DFT results

non-crystalline GeO2, reaction Ge-O + CH3OH → Ge-OCH3 + H-O of one molecule with one Ge-O bond, at one 1.74 Å bond picked as typical, with the attacked Ge bonded to 4 O, and the leaving O to 2 Ge at an angle of 126° to the bond | r2SCAN on r2SCAN+rVV10 geometries (remark: barely checked against measurements; a learned potential made the glass; other bonds change too; probably about 0.2 eV too low, to judge by coupled cluster on molecules; the highest of 2 saddles; includes the molecule's move from another atom, where it may react more easily) | E_a (from the molecule's lowest state next to the bond) 1.42 eV
amorphous SiO2 with 1.4 free OH per nm², ligand transfer O* + CH3COCl → O-CO(CH3)* + Cl*, which hands Cl to a top Si atom (originally bonded to 4 O), 1.45 nm² cell | ωB97M-V//r2SCAN+rVV10 (remark: not checked against measurements; a higher saddle may lie on the way; a lower path may exist; one patch of a glass that a learned potential made; the barrier may be largely the molecule's release from another site; the site is in a strained three-membered ring; the surface is metastable, as it has a lower form) | intrinsic barrier from the adsorbed state 1.89 eV | energy of the TS referenced to the separated reactants 0.92 eV | reverse barrier 2.52 eV
hydroxylated α-Al2O3(0001) with 15.3 bridging OH per nm², reaction O-H* + GeMe4 → O-GeMe3* + CH4 (first ligand exchange), 1.37 nm² cell | HSE06-D3(BJ)//r2SCAN+rVV10 (remark: r2SCAN+rVV10 missed its lab check on barriers) | barrier height ΔE‡ referenced to the adsorbed reactant state 2.56 eV | E(TS) − E(separated reactants) 2.02 eV | back-reaction barrier from the surface-bound products 1.58 eV | overall energy barrier including desorption (largest rise from any state to a subsequent one) 2.56 eV
clean strained Ge(001)-(2×1), ε_∥ = −3.0%, reaction Si2H6(g) → SiH3* + SiH3* (dissociative adsorption; the two halves go to the two atoms of one dimer) at whichever two nearby dimer atoms give the lowest path (bare Ge and bare Ge), 2.41 nm² cell | HSE06-D3(BJ)//r2SCAN+rVV10 (remark: r2SCAN+rVV10 missed its lab check on barriers; a lower path may exist) | forward reaction barrier from the adsorbed state 1.04 eV | apparent barrier referenced to separated reactants 0.32 eV | reverse barrier 2.43 eV | energetic span δE, max(E_j − E_i) with state j after state i 1.04 eV
hydrogen-passivated Si0.5Ge0.5(100)-2×1 surface with a single H bonded to every dimer atom, etch step F2(g) → F (on a further Ge and a further Si) + F (on the site's own Si), with the surface's Ge-Si parted (the first reaction of F2 near the Si-Ge dimer bond of (*GeH)(*Si)2SiH), at a site with one Si that starts bonded to H at 1.49, Si at 2.35, Si at 2.36 and Ge at 2.46 Å, 1.22 nm² cell | r2SCAN+rVV10 (remark: this method missed its lab check on barriers; another bond may react more easily; no saddle was found; one random arrangement of the alloy) | E_a from the start of the path 0.00 eV
clean GaP(110) surface, etch step *GaCl + HCl(g) → *GaCl-Cl + H (on 1 P), where Cl is shared with Ga (HCl splitting its H-Cl bond; once the site has reacted with 1 HCl), 1.25 nm² cell | rev-vdW-DF2//r2SCAN+rVV10 (remark: not checked against measurements; a higher saddle may lie on the way; the saddle covers only a later part of the step) | E_a from the initial state of the path 0.94 eV | energy of the TS referenced to the separated reactants -0.49 eV
Si3N4 (amorphous, surface NH2: 4.3 nm⁻², surface NH: 4.3 nm⁻²), etch step (*N)2(*NH)Si(OH) + H2O(g) → (*N)(*NH)Si(OH)2 + *NH (H2O breaking the Si-N back bond (to *N), with a neighbouring group of the surface as the proton's relay), at the Si that starts bonded to O at 1.64, N at 1.71, N at 1.79 and N at 1.86 Å, whose 1.86 Å bond breaks, 1.16 nm² cell | HSE06-D3(BJ)//r2SCAN+rVV10 (remark: r2SCAN+rVV10 missed its lab check on barriers; a higher saddle may lie on the way; a lower path may exist; its edge-sharing tetrahedra may be unusually reactive; one patch of a glass that a learned potential made; one site of one small amorphous model; the surface is metastable, as it has a lower form) | ΔE‡ relative to the adsorbed reactants 1.73 eV | ΔE‡ measured from the separated reactants 1.05 eV | reverse barrier 2.90 eV
monoclinic HfO2(001) hydroxylated to 7.6 bridging OH/nm², reaction O-H* + AlEt3 → O-AlEt2* + C2H6 (first ligand exchange), 1.06 nm² cell | HSE06-D3(BJ)//r2SCAN+rVV10 (remark: r2SCAN+rVV10 missed its lab check on barriers) | barrier height ΔE‡ referenced to the adsorbed reactant state 0.35 eV | E(TS) − E(separated reactants) -1.73 eV | back-reaction barrier from the surface-bound products 1.05 eV | overall energy barrier including desorption (largest rise from any state to a subsequent one) 0.35 eV
H-precovered Ge0.875Sn0.125(001)-(2×1), reaction site excepted, under −1.9% epitaxial strain to match Ge, reaction SiH2Cl2(g) → SiH2Cl* + Cl* (dissociative adsorption) at the two atoms of one dimer (bare Ge and bare Ge), 2.56 nm² cell | rev-vdW-DF2//r2SCAN+rVV10 (remark: r2SCAN+rVV10 missed its lab check on barriers; one random arrangement of the alloy) | forward reaction barrier from the adsorbed state 0.56 eV | apparent barrier referenced to separated reactants 0.15 eV | reverse barrier 1.35 eV | energetic span δE, max(E_j − E_i) with state j after state i 0.56 eV
clean (110) surface of Cu, reaction H2O → OH* + H* (dissociative adsorption), 1.08 nm² cell | rev-vdW-DF2//r2SCAN+rVV10 (remark: r2SCAN+rVV10 missed its lab check on barriers) | forward reaction barrier from the adsorbed state 0.77 eV | apparent barrier referenced to separated reactants 0.31 eV | reverse barrier 0.79 eV
otherwise H-covered 4H-SiC(0001) with bilayer steps, reaction H(g) + SiH2Cl* → SiH2* + HCl(g) (abstraction by a radical) at a surface C atom at a step's edge, a neighbouring C bears H, 2.62 nm² cell | rev-vdW-DF2//r2SCAN+rVV10 (remark: r2SCAN+rVV10 missed its lab check on barriers) | forward reaction barrier from the adsorbed state 0.41 eV | apparent barrier referenced to separated reactants 0.23 eV | reverse barrier height with respect to the products in their adsorbed state 0.46 eV | overall energy barrier including desorption (largest rise from any state to a later one) 0.41 eV
otherwise H-terminated Si(110), reaction C2H2(g) → C2H2* (addition to dangling bonds; one C atom bonds to each site) at two top atoms that face each other across a trough (bare Si and bare Si), 1.25 nm² cell | r2SCAN+rVV10 (remark: this method missed its lab check on barriers) | forward reaction barrier from the adsorbed state 0.06 eV | apparent barrier referenced to separated reactants -0.09 eV | reverse barrier 2.91 eV | energetic span δE, max(E_j − E_i) with state j after state i 0.06 eV
otherwise clean AlAs(110), reaction AsH2C(CH3)3(g) + Cl* → AsHC(CH3)3* + HCl(g) (exchange with a surface group; the molecule's H atom bonds to the surface group's Cl atom, and the rest of the molecule stays on the surface) at a surface Al atom, a neighbouring As bears H, 1.36 nm² cell | r2SCAN+rVV10 (remark: not checked against measurements; no saddle was found) | forward reaction barrier from the adsorbed state 2.50 eV
HfF4(100), ligand transfer F* + Ti(NMe2)4 → NMe2* + TiF(NMe2)3, which hands NMe2 to a top Hf atom (originally bonded to 6 F), 1.52 nm² cell | ωB97M-V//r2SCAN+rVV10 (remark: r2SCAN+rVV10 missed its lab check on barriers; a higher saddle may lie on the way; a lower path may exist) | intrinsic barrier from the adsorbed state 0.23 eV | energy of the TS referenced to the separated reactants -1.79 eV | energy barrier of the back reaction from the adsorbed products 0.18 eV
otherwise clean (110)-oriented AlSb surface, reaction AsH2C(CH3)3(g) + CH3* → AsHC(CH3)3* + CH4(g) (exchange with a surface group; the molecule's H atom bonds to the surface group's C atom, and the rest of the molecule stays on the surface) at a surface Al atom, a neighbouring Sb bears H, 1.61 nm² cell | RPBE//r2SCAN+rVV10 (remark: not checked against measurements) | forward reaction barrier from the adsorbed state 1.25 eV | apparent barrier referenced to separated reactants 0.94 eV | reverse barrier height with respect to the products in their adsorbed state 1.27 eV
non-crystalline WO3, reaction W-O + H2O → W-OH + H-O of one molecule with one W-O bond, at one 1.83 Å bond picked as typical, with the attacked W bonded to 6 O, and the leaving O to 2 W at an angle of 112° to the bond | r2SCAN on r2SCAN+rVV10 geometries (remark: barely checked against measurements; a learned potential made the glass; other bonds change too; its cells are open ones, with large voids; probably about 0.2 eV too low, to judge by coupled cluster on molecules; the search is unsure in glasses with a metal; includes the molecule's move from another atom, where it may react more easily; the attacked bond doesn't fully break) | E_a (from the molecule's lowest state next to the bond) 1.71 eV
LaF3(0001), ligand transfer F* + CCl4 → Cl* + CFCl3, which hands Cl to a top La atom (originally bonded to 9 F), 1.33 nm² cell | HSE06-D3(BJ)//r2SCAN+rVV10 (remark: r2SCAN+rVV10 missed its lab check on barriers; a lower path may exist; other bonds change too) | intrinsic barrier from the adsorbed state 1.84 eV | energy of the TS referenced to the separated reactants 1.24 eV | energy barrier of the back reaction from the adsorbed products 2.21 eV | overall barrier including desorption (largest rise from any state to a later one) 1.84 eV
W-terminated WC(0001) slab, bare, etch step CH3Cl(g) → CH3 (on 3 W) + Cl (on 3 W) (CH3Cl breaking its C-Cl bond), 0.88 nm² cell | r2SCAN+rVV10 (remark: not checked against measurements) | intrinsic barrier from the adsorbed state 0.26 eV | energy of the TS referenced to the separated reactants -0.47 eV | reverse barrier 3.57 eV
hydroxylated rutile SnO2(110), with 4.7 terminal OH and 4.7 bridging OH per nm², reaction O-H* + Sn(OMe)4 → O-Sn(OMe)3* + MeOH (first ligand exchange), 1.29 nm² cell | r2SCAN+rVV10 (remark: this method missed its lab check on barriers; a barrierless path may exist; a lower path may exist; other bonds change too; sensitive to the slab's thickness) | forward reaction barrier from the adsorbed state 0.49 eV | apparent barrier referenced to separated reactants -1.50 eV | reverse barrier height with respect to the products in their adsorbed state 0.02 eV | overall energy barrier including desorption (largest rise from any state to a later one) 1.20 eV
GaN(0001), with NH2 on three in four of the top Ga atoms and NH3 on the rest, etch step *Ga + *NH2 + HCl(g) + H2O(g) → *Ga-Cl + H2O(g) + NH3(g) (HCl turning NH2 into NH3, with H2O as the proton's relay), 1.05 nm² cell | RPBE//r2SCAN+rVV10 (remark: not checked against measurements; the polar slab has an unscreened field; the saddle may be that of another motion) | activation barrier from an intermediate 0.57 eV | energy of the TS referenced to the separated reactants -0.01 eV | energy barrier of the back reaction from the adsorbed products 1.26 eV
OH-terminated amorphous Ta2O5 (4.7 OH/nm²), reaction O-Zr(NEtMe)3* + H2O → O-Zr(NEtMe)2(OH)* + HNEtMe (co-reactant's ligand exchange; following O-H* + Zr(NEtMe)4 → O-Zr(NEtMe)3* + HNEtMe; the grafted Zr is bonded to one O and one OH of the surface), 1.27 nm² cell | RPBE//r2SCAN+rVV10 (remark: r2SCAN+rVV10 missed its lab check on barriers; a barrierless path may exist; a higher saddle may lie on the way; a lower path may exist; one patch of a glass that a learned potential made; other bonds change too; the saddle covers only a later part of the step) | activation barrier relative to the start of the reaction pathway -0.08 eV | apparent barrier referenced to separated reactants -0.58 eV
otherwise adsorbate-free β2(2×4) GaAs(001), reaction C2H5* + H* → C2H6(g) (recombinative desorption) at a threefold atom at the trench's edge and the dimer atom that it bears (Ga-C2H5 and As-H), 2.55 nm² cell | r2SCAN+rVV10 (remark: this method missed its lab check on barriers; a higher saddle may lie on the way; the surface rearranged as it relaxed) | ΔE‡ 1.69 eV | reverse barrier height with respect to the products in their adsorbed state 1.92 eV
clean strained Si(001)-(2×1), ε_∥ = +3.0%, reaction Te (adatom) + Si (top layer) → Te (top layer) + Si (adatom) (an adatom's exchange into the top layer), 2.51 nm² cell | HSE06-D3(BJ)//r2SCAN+rVV10 (remark: not checked against measurements; a bare dimer is flat rather than buckled in some state; its electronic state is in doubt; on this stretched face a flat dimer may be lower) | forward barrier, highest climb from a minimum to a saddle point 1.88 eV
non-crystalline ZrSiO4, reaction Si-O + NH3 → Si-NH2 + H-O of one molecule with one Si-O bond, mean over 3 typical bonds | r2SCAN+rVV10 (remark: barely checked against measurements; a learned potential made the glass; probably about 0.2 eV too low, to judge by coupled cluster on molecules; the search is unsure in glasses with a metal; includes the molecule's move from another atom, where it may react more easily; at some sites a higher saddle may lie on the way) | E_a (from the molecule's lowest state next to the bond) 2.76 eV
GaF3(01-12) (5-fold-coordinated site), ligand transfer F* + Hhfac → hfac* + HF, which hands hfac to a top Ga atom (originally bonded to 5 F), 2.01 nm² cell | ωB97M-V//r2SCAN+rVV10 (remark: r2SCAN+rVV10 missed its lab check on barriers; a lower path may exist) | intrinsic barrier from the adsorbed state 1.63 eV | energy of the TS referenced to the separated reactants 0.02 eV | energy barrier of the back reaction from the adsorbed products 1.21 eV
non-crystalline La2Si2O7, reaction Si-O + H2 → Si-H + H-O of one molecule with one Si-O bond, at one 1.63 Å bond picked for a low transition state, with the attacked Si bonded to 4 O, and the leaving O to 1 Si and 2 La at angles of 99° and 124° to the bond | rev-vdW-DF2 on r2SCAN+rVV10 geometries (remark: barely checked against measurements; a learned potential made the glass; other bonds change too; probably about 0.2 eV too low, to judge by coupled cluster on molecules; the search is unsure in glasses with a metal; the highest of 2 saddles; includes the molecule's move from another atom, where it may react more easily; a higher saddle may lie on the way) | E_a (from the molecule's lowest state next to the bond) 0.76 eV
ZrF4(-111) in the β phase, ligand transfer F* + Ga(NMe2)3 → NMe2* + GaF(NMe2)2, which hands NMe2 to a top Zr atom (originally bonded to 6 F), 1.80 nm² cell | rev-vdW-DF2//r2SCAN+rVV10 (remark: r2SCAN+rVV10 missed its lab check on barriers; a higher saddle may lie on the way; a lower path may exist) | intrinsic barrier from the adsorbed state 0.83 eV | energy of the TS referenced to the separated reactants -0.42 eV | energy barrier of the back reaction from the adsorbed products 0.25 eV
fluorinated wurtzite ZnO(10-10), with 11.9 F per nm², ligand transfer F* + SiF2Cl2 → Cl* + SiF3Cl, which hands Cl to a top Zn atom (originally bonded to 4 F and 1 O), 1.34 nm² cell | HSE06-D3(BJ)//r2SCAN+rVV10 (remark: r2SCAN+rVV10 missed its lab check on barriers; the surface is metastable, as it has a lower form) | intrinsic barrier from the adsorbed state 0.43 eV | energy of the TS referenced to the separated reactants -0.04 eV | energy barrier of the back reaction from the adsorbed products 1.50 eV | overall barrier including desorption (largest rise from any state to a later one) 0.43 eV
fluorinated bixbyite Y2O3(111), with 9.3 F per nm², etch step *YF3 + *O + HF(g) + H2O(g) → *YF3-F + *O-H + H2O(g) (HF splitting its H-F bond over YF3 and O, with H2O as the proton's relay), 1.94 nm² cell | r2SCAN+rVV10 (remark: not checked against measurements; the surface has many forms, and lower ones may exist) | ΔE‡ relative to the adsorbed reactants 0.92 eV | ΔE‡ measured from the separated reactants -0.68 eV | energy barrier for the back reaction from the adsorbed product complex 0.49 eV
clean InAs(110) surface, etch step (*As)2(*AsCl)InCl → the surface without it + InCl(g) (InCl leaving; once the site has reacted with 1 Cl2), 1.57 nm² cell | HSE06-D3(BJ)//r2SCAN+rVV10 (remark: not checked against measurements; it's only for a move to another site; other bonds change too; the saddle covers only part of the step; the saddle may be that of another motion) | kinetic barrier 2.29 eV | energy barrier of the back reaction from the adsorbed products 0.64 eV | overall barrier including desorption (largest rise from any state to a later one) 2.78 eV
fluorine-passivated β-Ga2O3(010) with 11.6 fluorine atoms per nm², ligand transfer F* + AlCl(CH3)2 → Cl* + AlF(CH3)2, which hands Cl to a top Ga atom (originally bonded to 3 F and 2 O), 1.37 nm² cell | r2SCAN+rVV10 (remark: this method missed its lab check on barriers; a higher saddle may lie on the way; a lower path may exist; the surface is metastable, as it has a lower form) | intrinsic barrier from the adsorbed state 0.44 eV | energy of the TS referenced to the separated reactants -1.97 eV | energy barrier of the back reaction from the adsorbed products 0.30 eV
clean InSb (110) facet, reaction AsH2C(CH3)3(g) → AsHC(CH3)3* + H* (dissociative adsorption; AsHC(CH3)3 goes to the In atom and H to the Sb atom) at two bonded surface atoms (bare In and bare Sb), 1.80 nm² cell | r2SCAN+rVV10 (remark: this method missed its lab check on barriers) | forward reaction barrier from the adsorbed state 1.33 eV | apparent barrier referenced to separated reactants 0.43 eV | reverse barrier 0.98 eV